Simulation summary

r²SCAN+D3(BJ)-ATM run on ordered W0.75Mo0.25S1.75Se0.25 in P3m1, no. 156, neutral sulfur vacancy (V_S) (site 4 of 7), 48-atom supercell finished: calculated largest eigenvalue gap in the neighborhood of the Fermi level = 0.495 eV, calculated HOMO-LUMO gap = 0.495 eV
DFT (PBEsol) run on ordered Cd0.5Hg0.5Se0.5Te0.5 in P3m1, no. 156, neutral tellurium vacancy (V_Te), 36-atom simulation cell, with respect to the elemental phases finished: formation energy = 1.50 eV